According to TM, ScMnPb (space group P63/mmc) has a D(E) averaged from about 0.4 eV below to about 0.4 eV above E_F of 0.830 states/eV per atom, a spin polarisation of the electronic states near the Fermi level of -44.70 % and a largest local spin magnetic moment μ_spin of 3.246 μB. According to MS-B86bl, Zr3CN (space group R32) has a D(E) averaged from about 0.2 eV below to about 0.2 eV above E_F of 0.752 states/eV per atom. At the r²SCAN+D3(BJ) level, AtCl3 (space group Cmc21) (+3.6% shear strain between [100] and [001]) shows a wavenumber of the lowest-lying optical phonon at the Brillouin zone centre (negative if imaginary) of 27.60 cm^-1. According to r²SCAN+D4, ordered Sr0.25Ca0.75O (space group No. 221) has a maximum zone-centre vibrational frequency of the computational cell of 409.1 cm^-1 and an energy relative to the composition-weighted average of SrO and CaO in their Fm-3m forms of 45.48 meV/atom. According to LDA, Hf1 In3 Sc2 (space group No. 123) has an E_form of -0.46 eV atom⁻¹. According to PBEsol, beta-Li3Sb has a wavenumber of the lowest-lying optical phonon at the Brillouin zone centre (negative if imaginary) of 177.9 cm^-1. According to LDA, wurtzite MgTe (space group No. 186) ([11-20] axis strained by -3%, remaining dimensions unchanged) has a wavenumber of the lowest-lying optical phonon at the Brillouin zone centre (negative if imaginary) of 31.78 cm^-1, a relative permittivity ε_r (electronic contribution, averaged over directions) of 5.639 and a static refractive index n(0) averaged over directions of 2.375. According to PBEsol, Al1 Ga2 Ir3 (space group No. 123) (remark: doubtful: the average over energy may be far from the value at the Fermi level itself, and can even change the other way) has a D(E) averaged from about 0.2 eV below to about 0.2 eV above E_F of 0.379 states/eV per atom. According to HISS, La3AlO (space group Pm-3m) (remark: doubtful) has a D(E) averaged from about 0.2 eV below to about 0.2 eV above E_F of 0.388 states/eV per atom. According to r²SCAN+SOC, Cu1 La1 Sr2 (space group No. 99) has an E_form of 0.03 eV atom⁻¹. According to r2SCAN, scheelite-type LuVO4 (space group I41/a) (+1% biaxial strain in the (110) plane) has a static dielectric constant ε_0 of 16.3. According to HSEsol, Al1 Ni1 P1 (space group No. 216) has a calculated energy band gap of 0.00 eV. According to HSE06, Au1 Ga2 Zr1 (space group No. 123) (pressurized to 1.5 GPa) has a calculated energy band gap of 0.00 eV. According to CHGNet 0.3.0 (machine-learned potential), Sc2HfWO (space group P4/mmm) has a volume per atom of 17.3 Å^3/atom. According to PBEsol, Ag1 Cu1 Hf1 (space group No. 107) has an elastic tensor component C13 of 121.3 GPa, an elastic tensor component C33 of 202.1 GPa, an elastic tensor component C44 of 63.53 GPa, a ħω_p (directional average) of 3.080 eV, a bare in-plane plasma frequency ω_p,ab of 3.381 eV and an unscreened plasma frequency along c of 2.368 eV. According to PBEsol, Al1 Ir1 Ta1 (space group No. 74) (remark: without LO-TO splitting) has a highest phonon wavenumber at q = 0 (without LO–TO splitting) of 544 cm^-1. At the HSE06 level, Ba1 Li1 P1 (space group No. 194) shows a mass density of 3.820 g cm⁻³, an average distance from each atom to its closest neighbor of 2.861 Å and a mean bond length at the Li site for 3-fold coordination of 2.598 Å. According to PET-OMat-S (machine-learned potential), Al1 O4 Sc1 Zn1 (space group No. 160) (-2.4% strain applied along the [0001] axis) has a lattice thermal conductivity (κ_xx + κ_yy + κ_zz)/3 at 300 K of 10.64 W/m·K, a basal-plane (⊥ c) lattice thermal conductivity at T = 300 K of 13.35 W/m·K, a c-axis lattice thermal conductivity at 300 K of 5.237 W/m·K and an isotopically pure lattice thermal conductivity κ_pure at 300 K, averaged over x, y and z of 10.85 W/m·K. At the BLYP+D3 level, Ba2 K1 O1 Sb1 (space group No. 123) shows a reciprocal of the direction-averaged inverse hole effective mass of 0.191 m0. At the PET-MAD-S 1.6 (machine-learned potential) level, S1 Se1 Sn1 Zn1 (space group No. 166) shows a wavenumber of the lowest-lying optical phonon at the Brillouin zone centre (negative if imaginary) of -67.49 cm^-1. According to PBEsol, Ag2 S4 Sc1 Y1 (space group No. 35) has a volume per atom of 19.7 Å^3/atom. At the r2SCAN level, Ta4CN (space group C2/m) shows an E_form of -0.84 eV atom⁻¹. According to PBEsol, Mo4 Ta1 W3 (space group No. 47) (with the lattice vectors of TaV3Mo4) has an electron-phonon coupling strength λ of 0.249 and an electronic MFP λ_e (T = 300 K) of 21.54 nm. At the PET-MAD-S 1.6 (machine-learned potential) level, Sb2 Sn1 Zn1 (space group No. 160) shows a wavenumber of the lowest-lying optical phonon at the Brillouin zone centre (negative if imaginary) of 37.48 cm^-1.